Simulation summary

DFT (r2SCAN) predicts that FePt<sub>2</sub>Zn in P4/mmm, No. 123 has an electronic density of states near the Fermi level (within about 0.4 eV) of 0.425 states/eV per atom, a near-E<sub>F</sub> spin polarization of -45.94 % and a largest on-site spin moment of 3.348 Bohr magnetons.
TASK predicts that a neutral N interstitial in Hf3GaC2 in P63/mmc (36-atom cell) has an electronic density of states near the Fermi level (within about 0.4 eV) of 0.215 states/eV per atom.
r2SCAN+SOC gives YScCu<sub>2</sub>Ga<sub>2</sub> in P-3m1, No. 164 an electronic density of states near the Fermi level (within about 0.4 eV) of 0.465 states/eV per atom.
DFT (PBEsol) predicts that a neutral vacant Al site (Va<sub>Al</sub>) in Y<sub>4</sub>Zn<sub>3</sub>Al in Pmmm, No. 47 (32 atoms per supercell) has an electronic density of states near the Fermi level (within about 0.4 eV) of 0.866 states/eV per atom.
DFT (r2SCAN) gives CaAgGa<sub>3</sub> in Fmm2, No. 42 an electronic density of states near the Fermi level (within about 0.4 eV) of 0.317 states/eV per atom.
hybrid DFT (HSE06) predicts that a neutral vacant Nb site (Va<sub>Nb</sub>) in NbMo<sub>6</sub> in R-3, No. 148 (35 atoms per supercell) has an electronic density of states near the Fermi level (within about 0.4 eV) of 0.472 states/eV per atom.
DFT (PBEsol) gives a neutral C interstitial in Y5Ge3 in Fmmm (32-atom cell) an electronic density of states near the Fermi level (within about 0.4 eV) of 0.860 states/eV per atom.
mBEEF predicts that a neutral S-on-vanadium antisite (S<sub>V</sub>) (14-fold site) in V<sub>2</sub>S in P4/nmm, No. 129 (24 atoms per supercell) has an electronic density of states near the Fermi level (within about 0.4 eV) of 0.688 states/eV per atom.